When the reaction pyridine → C5H4N* + H* (by C-H scission) on W native oxide, modeled as a-WO3 with 4.1 OH/nm² (1.46 nm² cell, gas at 10 Pa) is calculated with transition-state theory on ωB97M-V//r2SCAN+rVV10 (remark: r2SCAN+rVV10 missed its lab check on sticking probabilities; a lower path may exist; one patch of a glass that a learned potential made; with estimated vibrations), the log10 of the rate constant from the adsorbed state in s⁻¹ at 250 °C is -14.7. We ran r²SCAN on one oxygen atom introduced into the amorphous TaC structure (in one cell, at the highest saddle of the easiest endless path, with nearby atoms Ta 1.96, Ta 1.99, Ta 2.05 Å away) (remark: a learned potential made the glass; no mode is imaginary here, as the unstable one also moves the host) and found that its frequency of the lowest of three localized O vibrations with the host held fixed is 144 cm-1, its partial-Hessian vibrational frequency (only the O atom displaced, middle of three modes) is 644 cm-1 and its O vibrational frequency (frozen host, highest of three modes) is 670 cm-1. We ran r²SCAN on Si3Ge in the P-4m2 structure with 4.17% Sb occupancy of the Si sublattice (1.5×10²¹ cm⁻³) (ordered alloy, periodic array of neutral dopants, site beside 2 Si and 2 Ge, at the undoped r2SCAN lattice, a competing form, moved to the site beside 4 Si, site symmetry -42m) (remark: not checked against measurements) and found that its energy relative to the preferred form with site symmetry mm2 is 0.11 eV, its mean bond distance between the antimony atom and its first neighbours is 2.565 Å and its deviation of the antimony position from the ideal site is 0.00 Å. We ran PW6B95-D3(BJ)//ωB97X-D3(BJ) on the gas-phase allyl/hydride exchange Ni(C3H5)Cp + Si2H6 → Ni(H)Cp + CH2CHCH2SiH2SiH3 (remark: not checked against measurements; the saddle lies below the separated products) and found that its enthalpy barrier at 298 K with respect to the free reactants on the triplet potential energy surface is 92.1 kJ/mol. We ran r2SCAN ΔSCF on HSE06 geometries on an O atom (bonded to 3 Si at 1.76 to 1.79 Å; 2.5 Å from the defect's centre; 2.3 Å into the Si from the interface) at interstitial H (charge +1; 0.9 Å into the Si from the interface) in a stack of Si4O5N2/Si(001) (remark: atoms' shifts narrowly missed their lab check; one small model of the interface; includes this model's interface dipole) and found that its O 1s core-electron binding energy shift (ΔCEBE), zeroed at the interior average of the amorphous Si4O5N2 film without the defect is 0.71 eV. We ran ωB97M-V/SMD//B3LYP-D4 on Si–O scission in Si(OH)3-OH by HF2⁻(aq) (1 further explicit water, etchant at 1 mol/L, associative path) (remark: this method missed its lab check; with so few waters the separated reactants lie too high, so the etchant seems too reactive) and found that its Gibbs free energy of activation ΔG‡ at 25 °C for the greatest climb from the reactants or any previously reached minimum is 35.8 kJ/mol, its log10 of the per-bond transition state theory rate in s⁻¹ at 25 °C in 1 M etchant is 6.5 and its log_10 of the per-bond second-order Eyring rate constant (M⁻¹ s⁻¹) at 25 °C in the dilute limit is 6.5. We ran r²SCAN on an O atom (bonded to 2 In and 2 Zn; 3.91 Å from the defect) at interstitial H (charge -1; as a hydroxyl; nearest metals Zn at 2.4 Å, Ga at 2.5 Å, In at 2.7 Å, In at 2.7 Å and In at 2.7 Å) in amorphous indium gallium zinc oxide with an atomic ratio of In:Ga:Zn = 2:1:3 (remark: not checked against measurements; a learned potential made the glass; metals trap two of the electrons, and in HSE06 such forms are almost never as stable as charge +1; includes a lasting rearrangement of the glass; without the cell's charged background, about 0.2 eV higher per unit of positive charge; with the core hole its sign may differ) and found that its O 1s XPS binding energy shift (initial-state approximation) referenced to the mean of all O sites in the defect-free film is 0.43 eV and its defect-induced initial-state shift in the O 1s binding energy of the same atom is 0.12 eV. We ran optB88-vdW//rev-vdW-DF2 on the reaction Rh(CH2CHCHCH2)Cp(g) + 19 O3(g) → Rh(s) + 9 CO2(g) + 9/2 H2(g) + 19 O2(g) + H2O(g) (remark: this method missed its lab check, putting depositions too far uphill) and found that its E_elec(products) − E_elec(reactants) is -65.28 eV, its Gibbs free energy of reaction at 200 °C and 1 bar partial pressure of each gas is -74.49 eV, its Gibbs free energy of reaction at 300 °C and 1 bar partial pressure of each gas is -76.32 eV and its Gibbs free energy of reaction at 400 °C and 1 bar partial pressure of each gas is -78.13 eV.